Calculated properties

NbPbS₂ in #194 by PBE (remark: doubtful) -> mean density of states in a window of roughly ±0.2 eV centred on EF 0.387 states/eV per atom
WReS₂Te₂ in #187 by PBE+D3(BJ) -> volume per atom 19.9 Å³/atom
Bi₄Sb₂Te₉, sheet, strained +1% along both in-plane axes by PBEsol -> mean nearest-neighbour (NN) spacing 3.047 angstrom, separation of the outermost nuclei along the surface normal 7.423 angstrom, distance from tellurium to the closest atom in its first coordination shell 2.971 angstrom, longest Te–neighbour distance in the first coordination sphere 3.238 angstrom
Mg₄Zn₃O₇ in #160, -0.5% (0001) biaxial strain by PBE -> ΔE vs. the undeformed cell 0.593 meV/atom, average in-plane stress (σxx + σyy)/2 (tensile > 0) -1.913 GPa
ordered In₀.₅Ga₀.₅Se in #160 by PET-OMAD-S+D3(BJ) (machine-learned potential) -> second-order elastic constant C44 15.30 GPa
YScSi2O7 in C2, +2% biaxial strain in the (001) plane, other dimensions held by PBE -> ΔE vs. the undeformed cell 9.383 meV/atom, average in-plane stress (σxx + σyy)/2 (tensile > 0) 6.178 GPa
Ga₄AsBi₃ in #38, lattice fixed to that of Ga₄AsSb₃ by PBE -> minimum optical phonon frequency ω_min at the Γ point (imaginary modes negative) 11.67 cm⁻¹
ordered In₀.₅Al₀.₅N in #33 by MACE-MPA-0 (machine-learned potential) -> total energy with respect to the P3m1 structure -100.4 meV/atom
TiNbWC₃ in #156 by MACE-MPA-0 (machine-learned potential) -> bulk modulus B0 324 GPa
Sr₂TiSnO₆ in #123 by SevenNet-0 (machine-learned potential) -> volume per atom 13.1 Å³/atom
NaNi₄Sb₁₂ in #204 by PET-OMat-S (machine-learned potential) -> volume per atom 23.5 Å³/atom
Zr2Ta in P3m1 by PBEsol -> mass density 9.894 g/cc, mean nearest-neighbour (NN) spacing 2.892 angstrom, unit cell dimension a 4.825 angstrom, unit-cell edge length c 12.10 angstrom, d_avg (Zr site to first-shell neighbours) 3.156 angstrom
ordered Ga₀.₇₅Al₀.₂₅Sb in #160 by PBEsol -> volume per atom 28.7 Å³/atom
MnCoAlSi in #216, ε_[111] = +0.75%, uniaxial by r2SCAN -> average vF 3.481 10⁵ m/s
anatase-type tin dioxide in #141 by PBE0 -> calculated minimum vertical band gap 4.723 eV [lab value: SnO2 (tetragonal, P42/mnm): band gap 3.6 eV]
ordered Sn₀.₃₇₅Si₀.₁₂₅Ge₀.₅ in #215, -1.2% (001) biaxial strain by optB88-vdW -> calculated band-gap energy 0.00 eV